r2SCAN ΔSCF on r2SCAN+rVV10 geometries gives a C atom (in C8H13HfO; bonded to 3 C and Hf) of the adsorbed product of the step O-H* + Hf(MeCp)2Me(OMe) → O-Hf(MeCp)Me(OMe)* + MeCpH on α-cristobalite SiO$_{2}$(101) slab with single (Q3) silanols at a coverage of 4.9 nm⁻² (adsorption density 0.61 nm⁻²) (remark: not checked against measurements; the product may have lower forms) a core-level C 1s binding-energy shift (relative to C bonded to 3 C and Hf in gaseous Hf(MeCp)2Me(OMe)) of 0.37 eV, an initial-state part of the C 1s shift (relative to C bonded to 3 C and Hf in gaseous Hf(MeCp)2Me(OMe)) of 0.77 eV and a final-state (screening) part of the C 1s shift (relative to C bonded to 3 C and Hf in gaseous Hf(MeCp)2Me(OMe)) of -0.40 eV. PBEsol ΔSCF on r2SCAN+rVV10 geometries predicts that a C atom (bonded to 3 H and Al; one of 2 alike) of intact adsorbed AlMe2Cl on (2×2)-O_hcp/Ru(0001) at θ_O = 0.25 (adsorption density 0.99 nm⁻²) (remark: not checked against measurements) has a core-level C 1s binding-energy shift (relative to C bonded to 3 H and Al in gaseous AlMe2Cl, after adding the adsorbate-free surface's work function) of -1.86 eV. PBEsol ΔSCF on r2SCAN+rVV10 geometries gives a C atom (in C8H25N4Zr; bonded to 3 H and N; one of 8 alike) of reacted Zr(NMe2)4 (turned into C8H25N4Zr (with H from the slab, on Hf and O)) on amorphous HfO$_{2}$ surface at a coverage of 6.7 OH per nm² (adsorption density 0.84 nm⁻²) (remark: not checked against measurements; one small patch, and a learned potential made the glass; other products may be lower) a core-level C 1s binding-energy shift (relative to C bonded to 3 H and N in gaseous Zr(NMe2)4) of -0.45 eV. PBEsol ΔSCF on r2SCAN+rVV10 geometries gives a C atom (in C4H13N2Si; bonded to 3 H and N; C-N 1.45 Å) of reacted SiH(NMe2)3 (split into C4H13N2Si (on Si) and C2H6N (on Si)) on clean Si(100)-p(2×2) with buckled dimers (adsorption density 0.85 nm⁻²) (remark: not checked against measurements; other products may be lower) a core-level C 1s binding-energy shift (relative to C bonded to 3 H and N in gaseous SiH(NMe2)3) of -0.28 eV. PBEsol ΔSCF on r2SCAN+rVV10 geometries predicts that a C atom (in C4H12NSi; bonded to 3 H and N; one of 2 alike) of reacted SiMe3(NMe2) (split into C4H12NSi (on Ir and O) and CH3 (on O)) on O-covered Ir(111) (0.25 ML, fcc sites, 2×2) (adsorption density 0.98 nm⁻²) (remark: not checked against measurements; other products may be lower) has a core-level C 1s binding-energy shift (relative to C bonded to 3 H and N in gaseous SiMe3(NMe2), after adding the adsorbate-free surface's work function) of -0.23 eV. r2SCAN ΔSCF on r2SCAN+rVV10 geometries predicts that a C atom (in CH3Ga; bonded to 3 H and Ga) of reacted GaMe3 (split into CH3Ga (on O) and 2 × CH3 (on Al)) on clean α-Al$_{2}$O$_{3}$(0001) surface (adsorption density 0.73 nm⁻²) (remark: not checked against measurements; other products may be lower) has a core-level C 1s binding-energy shift (relative to C bonded to 3 H and Ga in gaseous GaMe3) of -0.47 eV, an initial-state part of the C 1s shift (relative to C bonded to 3 H and Ga in gaseous GaMe3) of 0.50 eV and a final-state (screening) part of the C 1s shift (relative to C bonded to 3 H and Ga in gaseous GaMe3) of -0.97 eV.